First-principles data

Task: estimate the r2SCAN+rVV10 result for C8H4IMnO3 (P212121).
Answer: electron occupation of the 3d subshell per manganese atom 5.9, mean energy of the filled manganese 3d states measured from the valence band edge -1.39 eV, electron occupation of the 1s subshell per hydrogen atom 0.7, mean energy of the filled hydrogen 1s states measured from the valence band edge -6.43 eV, electron occupation of the 2p subshell per carbon atom 2.6 and mean energy of the filled carbon 2p states measured from the valence band edge -5.01 eV